Relaxed structures from a DFT study of interstitial Zn at the Sb core of the 90° Shockley partial in GaSb (F-43m)

They can include metastable forms and reference structures, such as a clean host or a free molecule. Learned potentials proposed many of the starting structures, and made any amorphous part.

The defect in the dipole's cell (Ga288Sb288Zn, charge -3, net moment 1 μB), relaxed in r2SCAN:
577
Lattice="21.2393 -21.3152 0.0118 23.7565 21.3152 -0.032 0 0 17.3492" pbc="T T T"
Sb 22.119 -18.216 0.013
Ga 24.591 -17.31 0.013
Sb 24.486 -14.653 0.009
Ga 19.454 -13.781 0.008
Ga 26.951 -13.711 0.002
Sb 11.874 -11.142 0.01
Sb 19.43 -11.115 0.008
Sb 26.921 -11.07 0
Ga 21.941 -10.222 0.006
Sb 21.979 -7.562 0.01
Sb 29.433 -7.549 -0.007
Ga 16.977 -6.666 0.001
Ga 24.487 -6.661 0.006
Ga 31.928 -6.689 0.001
Ga 9.309 -6.632 0.012
Sb 31.997 -4.052 0.001
Sb 9.222 -3.965 0.018
Sb 17.101 -4.002 -0.001
Sb 24.605 -4.004 0.013
Ga 4.167 -3.106 0.015
Ga 19.653 -3.123 0.008
Ga 27.116 -3.097 0.007
Sb 20 -0.475 0.011
Sb 27.367 -0.443 0.015
Ga 1.285 0.447 0.043
Ga 22.519 0.44 0.013
Ga 29.878 0.461 -0.006
Sb 22.839 3.089 0.007
Sb 30.369 3.094 0.006
Sb 15.507 3.233 0.002
Ga 32.965 3.95 -0.019
Ga 25.365 3.994 0.014
Ga 17.986 4.051 0.003
Sb 33.047 6.627 -0.009
Sb 18.061 6.682 -0.003
Sb 25.492 6.655 0.001
Ga 28.015 7.542 0.008
Ga 35.605 7.463 -0.022
Ga 20.548 7.555 -0.005
Sb 20.58 10.198 -0.011
Sb 28.059 10.207 -0.004
Ga 15.618 11.043 -0.005
Ga 23.065 11.1 -0.012
Ga 30.577 11.093 -0.002
Sb 15.603 13.669 0.001
Sb 23.037 13.753 -0.018
Sb 30.559 13.763 -0.013
Ga 25.526 14.651 -0.017
Sb 25.433 17.306 -0.022
Sb 3.817 -0.448 0.105
Ga 8.611 0.431 0.077
Ga 14.933 0.675 0.35
Ga 12.65 0.667 1.349
Sb 13.229 -3.875 2.002
Ga 33.451 0.429 1.966
Sb 11.866 3.159 2.027
Sb 30.636 -11.069 2.142
Ga 13.173 -6.568 2.091
Ga 15.855 -3.059 2.145
Sb 38.154 -0.663 2.139
Ga 42.565 0.45 2.136
Sb 34.233 3.003 2.144
Ga 36.917 3.77 2.138
Ga 7.03 4.066 2.122
Ga 14.277 4.152 2.133
Sb 36.872 6.504 2.145
Ga 9.418 7.618 2.095
Sb 21.685 17.28 2.144
Ga 24.148 18.188 2.144
Sb 18.367 -18.22 2.167
Ga 20.855 -17.312 2.178
Sb 20.74 -14.656 2.174
Sb 28.193 -14.608 2.153
Ga 15.638 -13.839 2.174
Ga 23.233 -13.763 2.173
Sb 15.642 -11.142 2.166
Sb 23.198 -11.107 2.171
Ga 10.621 -10.19 2.181
Ga 18.164 -10.231 2.18
Ga 25.688 -10.199 2.173
Ga 33.135 -10.233 2.156
Sb 18.207 -7.555 2.188
Sb 33.13 -7.604 2.166
Sb 10.637 -7.487 2.173
Sb 25.719 -7.549 2.173
Ga 35.617 -6.75 2.18
Ga 20.736 -6.672 2.183
Ga 28.215 -6.657 2.162
Sb 35.623 -4.118 2.176
Sb 5.472 -3.97 2.193
Sb 20.862 -4.009 2.194
Sb 28.315 -4.006 2.172
Ga 38.123 -3.301 2.163
Ga 30.827 -3.154 2.173
Ga 23.392 -3.105 2.187
Ga 7.977 -3.023 2.231
Sb 23.68 -0.453 2.212
Sb 30.987 -0.489 2.184
Sb 16.398 -0.441 2.245
Ga 18.889 0.432 2.208
Ga 26.218 0.455 2.216
Sb 4.598 3.103 2.172
Sb 19.136 3.088 2.173
Sb 26.6 3.102 2.187
Ga 21.633 3.987 2.178
Ga 29.168 3.973 2.207
Sb 21.758 6.643 2.165
Sb 29.272 6.646 2.179
Sb 14.345 6.763 2.163
Ga 31.819 7.505 2.19
Ga 16.843 7.56 2.166
Ga 24.257 7.551 2.169
Sb 16.858 10.19 2.165
Sb 24.307 10.211 2.16
Sb 31.858 10.198 2.167
Ga 19.341 11.069 2.161
Ga 26.81 11.112 2.162
Sb 19.315 13.707 2.157
Sb 26.796 13.775 2.157
Ga 21.78 14.63 2.151
Ga 29.303 14.68 2.16
Sb 23.828 20.848 2.153
Ga 5.114 0.462 2.258
Sb 7.7 -0.356 2.419
Zn 35.702 -0.532 2.6
Sb 12.663 -0.386 3.873
Ga 12.082 -2.984 4.225
Ga 10.665 4.122 4.224
Sb 10.653 6.751 4.248
Sb 16.972 -14.669 4.342
Sb 24.479 -14.654 4.343
Ga 19.477 -13.772 4.344
Ga 26.957 -13.754 4.336
Sb 11.878 -11.14 4.342
Sb 19.446 -11.11 4.342
Sb 26.914 -11.107 4.337
Ga 14.387 -10.187 4.324
Ga 21.954 -10.219 4.342
Ga 29.396 -10.218 4.319
Sb 21.994 -7.561 4.343
Sb 29.398 -7.585 4.333
Sb 14.408 -7.488 4.3
Ga 31.888 -6.751 4.332
Ga 24.498 -6.654 4.343
Sb 24.624 -4.001 4.345
Ga 34.383 -3.242 4.347
Ga 4.134 -3.114 4.348
Ga 39.028 0.441 4.343
Ga 1.272 0.455 4.341
Sb 38.341 3.039 4.314
Sb 15.422 3.098 4.277
Sb 22.845 3.09 4.347
Sb 8.201 3.234 4.327
Ga 17.912 3.972 4.333
Ga 40.838 3.985 4.308
Sb 18.032 6.624 4.329
Sb 25.502 6.666 4.336
Ga 20.522 7.517 4.332
Ga 35.619 7.467 4.317
Ga 13.127 7.619 4.329
Ga 28.025 7.565 4.337
Sb 13.122 10.241 4.329
Sb 20.567 10.167 4.326
Sb 28.084 10.237 4.327
Ga 15.622 11.065 4.329
Ga 23.05 11.084 4.327
Ga 30.608 11.144 4.325
Sb 15.611 13.693 4.333
Sb 23.026 13.74 4.321
Sb 30.624 13.831 4.321
Ga 18.09 14.567 4.341
Ga 25.512 14.641 4.322
Sb 25.41 17.296 4.319
Ga 20.465 18.184 4.328
Sb 22.12 -18.209 4.351
Ga 24.595 -17.306 4.352
Ga 16.952 -6.626 4.354
Ga 9.395 -6.514 4.352
Sb 31.919 -4.134 4.354
Sb 39.28 -4.116 4.369
Sb 17.04 -3.952 4.367
Sb 9.422 -3.801 4.357
Ga 19.613 -3.102 4.358
Ga 27.134 -3.095 4.352
Sb 3.783 -0.454 4.354
Sb 19.945 -0.453 4.442
Sb 27.455 -0.452 4.366
Sb 41.512 -0.461 4.369
Ga 15.145 0.423 4.394
Ga 22.482 0.442 4.397
Sb 30.423 3.036 4.372
Ga 33.046 3.835 4.388
Ga 25.371 4.002 4.35
Sb 33.084 6.551 4.357
Sb 33.933 -0.632 4.549
Ga 30.017 0.377 4.506
Ga 8.805 0.67 4.693
Ga 11.082 0.66 5.698
Sb 37.781 -0.503 6.423
Sb 11.814 3.152 6.372
Ga 9.425 7.594 6.439
Sb 18.369 -18.217 6.53
Ga 20.857 -17.312 6.527
Sb 20.742 -14.655 6.52
Sb 28.186 -14.604 6.522
Ga 15.689 -13.774 6.507
Ga 23.235 -13.764 6.517
Sb 15.668 -11.098 6.491
Sb 23.196 -11.107 6.514
Sb 30.635 -11.085 6.483
Ga 10.622 -10.194 6.511
Ga 18.188 -10.215 6.509
Ga 25.685 -10.202 6.504
Ga 33.122 -10.218 6.508
Sb 18.228 -7.551 6.505
Sb 25.715 -7.553 6.513
Sb 33.116 -7.594 6.511
Sb 10.637 -7.493 6.516
Ga 35.609 -6.763 6.508
Ga 20.752 -6.669 6.511
Ga 28.209 -6.661 6.507
Ga 13.169 -6.572 6.49
Sb 35.58 -4.139 6.513
Sb 5.445 -4 6.506
Sb 20.878 -4.012 6.509
Sb 28.31 -4.02 6.52
Sb 13.217 -3.878 6.48
Ga 37.996 -3.167 6.48
Ga 7.938 -3.053 6.505
Ga 23.408 -3.11 6.514
Ga 30.783 -3.082 6.507
Sb 23.732 -0.462 6.527
Ga 26.246 0.455 6.521
Ga 42.648 0.463 6.546
Sb 34.499 2.999 6.539
Sb 4.59 3.116 6.514
Sb 19.105 3.077 6.509
Sb 26.608 3.104 6.512
Ga 37.023 3.933 6.502
Ga 14.297 4.016 6.463
Ga 21.616 3.973 6.506
Ga 29.171 3.986 6.514
Ga 7.035 4.076 6.523
Sb 21.749 6.632 6.501
Sb 36.94 6.613 6.487
Sb 14.323 6.666 6.48
Sb 29.271 6.656 6.501
Ga 16.815 7.526 6.49
Ga 24.25 7.541 6.5
Ga 31.815 7.52 6.495
Sb 16.846 10.165 6.49
Sb 24.301 10.2 6.494
Sb 31.857 10.207 6.49
Ga 19.336 11.042 6.496
Ga 26.804 11.099 6.492
Sb 19.325 13.682 6.497
Sb 26.784 13.759 6.487
Ga 21.787 14.628 6.494
Ga 29.287 14.657 6.481
Sb 21.703 17.281 6.496
Ga 24.167 18.197 6.5
Sb 23.919 20.866 6.53
Ga 15.806 -3.018 6.56
Sb 31.356 -0.521 6.597
Sb 7.354 -0.435 6.611
Ga 18.645 0.438 6.599
Ga 35.265 0.399 6.592
Ga 4.876 0.454 6.563
Sb 16.047 -0.356 6.747
Sb 11.081 -0.414 8.2
Ga 11.718 -3.011 8.55
Sb 14.442 -7.537 8.638
Sb 39.235 -4.1 8.631
Ga 29.954 0.391 8.626
Ga 38.88 0.378 8.632
Ga 10.68 4.099 8.56
Sb 33.076 6.57 8.646
Sb 10.643 6.728 8.607
Ga 13.126 7.58 8.645
Ga 18.067 14.577 8.64
Sb 22.121 -18.212 8.704
Ga 24.592 -17.308 8.696
Sb 16.961 -14.665 8.685
Sb 24.486 -14.651 8.688
Ga 19.468 -13.769 8.69
Ga 26.951 -13.711 8.68
Sb 11.876 -11.13 8.684
Sb 19.438 -11.104 8.686
Sb 26.92 -11.071 8.676
Ga 14.397 -10.219 8.665
Ga 21.948 -10.216 8.684
Ga 29.41 -10.192 8.653
Sb 21.983 -7.557 8.688
Sb 29.432 -7.553 8.67
Ga 16.979 -6.662 8.677
Ga 24.491 -6.658 8.685
Ga 31.925 -6.688 8.687
Ga 9.311 -6.632 8.685
Sb 31.959 -4.053 8.673
Sb 9.223 -3.964 8.691
Sb 17.102 -3.999 8.674
Sb 24.609 -4.004 8.693
Ga 34.463 -3.27 8.737
Ga 4.175 -3.104 8.697
Ga 19.653 -3.122 8.683
Ga 27.119 -3.096 8.683
Sb 19.997 -0.474 8.683
Sb 41.4 -0.479 8.667
Sb 27.409 -0.45 8.7
Ga 22.514 0.439 8.678
Sb 30.414 3.047 8.663
Sb 38.329 3.02 8.671
Sb 8.265 3.112 8.66
Sb 22.837 3.088 8.675
Sb 15.504 3.232 8.674
Ga 33.035 3.861 8.661
Ga 25.362 3.995 8.672
Ga 40.821 3.984 8.672
Ga 17.982 4.051 8.674
Sb 18.059 6.682 8.665
Sb 25.491 6.655 8.668
Ga 20.548 7.548 8.669
Ga 28.012 7.546 8.665
Ga 35.613 7.479 8.654
Sb 13.12 10.209 8.653
Sb 20.583 10.189 8.666
Sb 28.06 10.21 8.661
Ga 15.619 11.042 8.656
Ga 23.067 11.098 8.663
Ga 30.578 11.098 8.656
Sb 15.6 13.668 8.658
Sb 23.043 13.75 8.662
Sb 30.56 13.766 8.654
Ga 25.532 14.65 8.662
Sb 25.443 17.305 8.664
Ga 20.43 18.175 8.651
Sb 3.837 -0.445 8.8
Ga 8.613 0.432 8.752
Ga 1.314 0.455 8.761
Sb 34.9 -0.674 9.014
Ga 14.932 0.674 9.023
Ga 12.65 0.666 10.022
Sb 37.532 -0.652 10.649
Sb 13.228 -3.874 10.678
Sb 11.866 3.157 10.7
Sb 28.19 -14.612 10.831
Sb 15.641 -11.136 10.844
Sb 23.2 -11.105 10.85
Sb 30.627 -11.08 10.82
Ga 33.121 -10.25 10.837
Sb 33.114 -7.626 10.848
Sb 10.638 -7.484 10.849
Ga 13.174 -6.566 10.768
Ga 28.224 -6.648 10.841
Sb 28.33 -3.997 10.847
Ga 38.01 -3.251 10.799
Ga 15.854 -3.058 10.821
Sb 19.134 3.091 10.844
Sb 26.596 3.104 10.839
Ga 36.889 3.796 10.827
Ga 21.632 3.985 10.847
Ga 29.163 3.982 10.822
Ga 7.032 4.064 10.8
Ga 14.277 4.15 10.807
Sb 36.868 6.521 10.821
Sb 21.759 6.639 10.838
Sb 29.269 6.654 10.829
Sb 14.345 6.76 10.836
Ga 24.258 7.549 10.837
Ga 31.815 7.516 10.814
Ga 9.414 7.609 10.773
Ga 16.844 7.556 10.835
Sb 16.858 10.184 10.829
Sb 24.308 10.208 10.833
Sb 31.856 10.206 10.819
Ga 19.338 11.071 10.827
Ga 26.812 11.109 10.832
Sb 19.307 13.711 10.815
Sb 26.801 13.771 10.831
Ga 21.776 14.627 10.824
Ga 29.307 14.678 10.832
Sb 21.68 17.276 10.817
Ga 24.144 18.188 10.821
Sb 23.807 20.846 10.844
Sb 18.365 -18.225 10.867
Ga 20.852 -17.311 10.868
Sb 20.739 -14.656 10.857
Ga 15.632 -13.83 10.853
Ga 23.232 -13.761 10.853
Ga 10.621 -10.186 10.855
Ga 18.163 -10.229 10.856
Ga 25.69 -10.195 10.85
Sb 18.207 -7.554 10.865
Sb 25.726 -7.545 10.851
Ga 35.613 -6.844 10.862
Ga 20.735 -6.672 10.859
Sb 35.596 -4.242 10.894
Sb 5.479 -3.973 10.87
Sb 20.859 -4.009 10.87
Ga 23.388 -3.105 10.861
Ga 30.834 -3.112 10.858
Ga 7.983 -3.025 10.907
Sb 23.665 -0.452 10.879
Sb 31.081 -0.462 10.856
Sb 16.397 -0.441 10.919
Ga 18.886 0.435 10.879
Ga 42.532 0.438 10.85
Ga 5.133 0.462 10.944
Ga 26.198 0.458 10.857
Sb 34.233 2.993 10.873
Sb 4.601 3.101 10.851
Ga 33.595 0.378 11.032
Sb 7.715 -0.357 11.098
Sb 12.665 -0.386 12.549
Ga 12.083 -2.984 12.901
Ga 38.681 0.304 12.935
Ga 10.667 4.116 12.9
Sb 10.653 6.744 12.924
Sb 22.129 -18.211 13.028
Ga 24.602 -17.301 13.029
Sb 16.937 -14.705 13.017
Sb 24.485 -14.649 13.02
Ga 19.449 -13.793 13.023
Ga 26.962 -13.744 13.013
Sb 11.874 -11.139 13.02
Sb 19.433 -11.127 13.018
Sb 26.925 -11.093 13.013
Ga 14.381 -10.189 13.002
Ga 21.943 -10.228 13.018
Ga 29.408 -10.195 12.996
Sb 21.989 -7.568 13.018
Sb 29.428 -7.555 13.009
Sb 14.406 -7.49 12.977
Ga 24.495 -6.656 13.017
Ga 31.921 -6.697 13.015
Ga 16.949 -6.628 13.031
Ga 9.396 -6.515 13.028
Sb 31.985 -4.06 13.022
Sb 39.242 -4.102 12.98
Sb 17.036 -3.953 13.044
Sb 24.622 -4.002 13.019
Sb 9.425 -3.803 13.035
Ga 34.458 -3.189 13.041
Ga 4.135 -3.12 13.022
Ga 19.608 -3.103 13.033
Ga 27.133 -3.093 13.016
Sb 3.785 -0.459 13.027
Sb 41.289 -0.49 12.974
Sb 27.409 -0.441 13.02
Ga 1.275 0.451 13.011
Ga 29.931 0.458 13.028
Sb 38.261 2.969 12.983
Sb 15.425 3.098 12.952
Sb 22.843 3.091 13.017
Sb 30.376 3.098 13.015
Sb 8.204 3.229 13.003
Ga 40.771 3.94 12.99
Ga 17.914 3.974 13.008
Ga 25.369 4.004 13.008
Ga 32.97 3.953 13.02
Sb 18.032 6.627 13.003
Sb 33.049 6.628 13.005
Sb 25.502 6.667 13.005
Ga 20.523 7.518 13.004
Ga 35.605 7.469 12.992
Ga 13.126 7.609 13.005
Ga 28.026 7.565 12.998
Sb 13.122 10.228 13.004
Sb 20.565 10.168 12.993
Sb 28.084 10.236 12.998
Ga 15.63 11.027 13.007
Ga 23.051 11.081 13
Ga 30.608 11.142 12.989
Sb 15.616 13.643 13.014
Sb 23.025 13.736 12.993
Sb 30.626 13.829 12.992
Ga 18.07 14.58 12.984
Ga 25.512 14.634 12.994
Sb 25.411 17.289 12.989
Ga 20.433 18.181 12.98
Sb 34.916 -0.599 13.08
Sb 19.937 -0.452 13.115
Ga 15.147 0.423 13.07
Ga 22.471 0.444 13.065
Ga 8.812 0.667 13.372
Ga 11.086 0.659 14.378
Sb 11.818 3.151 15.049
Sb 37.546 -0.65 15.131
Ga 42.558 0.429 15.121
Ga 14.301 4.014 15.139
Ga 9.424 7.588 15.112
Sb 19.314 13.688 15.147
Sb 21.689 17.28 15.147
Sb 18.352 -18.237 15.182
Ga 20.843 -17.323 15.192
Sb 20.733 -14.664 15.191
Sb 28.186 -14.606 15.195
Ga 15.624 -13.841 15.178
Ga 23.229 -13.767 15.19
Sb 15.638 -11.146 15.165
Sb 23.196 -11.108 15.188
Sb 30.631 -11.092 15.157
Ga 10.62 -10.194 15.189
Ga 18.162 -10.244 15.182
Ga 25.687 -10.197 15.178
Ga 33.116 -10.232 15.179
Sb 18.214 -7.572 15.179
Sb 33.116 -7.611 15.183
Sb 10.636 -7.493 15.194
Sb 25.722 -7.545 15.185
Ga 35.612 -6.815 15.185
Ga 20.74 -6.682 15.183
Ga 13.168 -6.573 15.167
Ga 28.219 -6.647 15.178
Sb 35.611 -4.212 15.181
Sb 5.445 -4.008 15.18
Sb 20.869 -4.021 15.182
Sb 28.322 -3.996 15.189
Sb 13.217 -3.878 15.157
Ga 38.036 -3.233 15.158
Ga 7.937 -3.056 15.18
Ga 23.398 -3.115 15.186
Ga 30.825 -3.118 15.187
Ga 15.805 -3.018 15.237
Sb 23.712 -0.464 15.198
Sb 31.088 -0.468 15.203
Ga 33.62 0.345 15.157
Ga 4.879 0.451 15.232
Ga 26.217 0.467 15.182
Sb 34.208 2.984 15.178
Sb 4.595 3.113 15.187
Sb 19.109 3.08 15.186
Sb 26.585 3.113 15.185
Ga 36.867 3.774 15.154
Ga 21.621 3.975 15.182
Ga 29.135 4.005 15.181
Ga 7.037 4.073 15.197
Sb 36.861 6.505 15.158
Sb 21.751 6.636 15.176
Sb 14.326 6.663 15.156
Sb 29.259 6.67 15.177
Ga 16.818 7.521 15.172
Ga 24.255 7.538 15.175
Ga 31.796 7.55 15.17
Sb 16.849 10.158 15.178
Sb 24.302 10.198 15.169
Sb 31.847 10.228 15.167
Ga 19.334 11.048 15.161
Ga 26.806 11.093 15.168
Sb 26.784 13.753 15.162
Ga 21.778 14.627 15.16
Ga 29.288 14.648 15.157
Ga 24.153 18.194 15.157
Sb 23.86 20.859 15.159
Sb 7.355 -0.438 15.284
Ga 18.647 0.44 15.277
Sb 16.048 -0.355 15.424
Sb 11.081 -0.415 16.879
Ga 11.717 -3.012 17.226
Sb 34.951 -0.587 17.245
Ga 38.881 0.358 17.167
Ga 10.681 4.099 17.235
Sb 16.943 -14.688 17.349
Ga 14.392 -10.228 17.337
Ga 29.411 -10.19 17.325
Sb 14.441 -7.544 17.311
Sb 39.269 -4.149 17.305
Ga 34.477 -3.182 17.326
Sb 41.413 -0.484 17.3
Sb 38.291 2.98 17.308
Sb 8.266 3.111 17.334
Ga 40.792 3.959 17.318
Sb 10.644 6.727 17.281
Ga 13.127 7.579 17.319
Sb 13.122 10.207 17.324
Ga 18.082 14.542 17.319
Ga 20.444 18.17 17.316
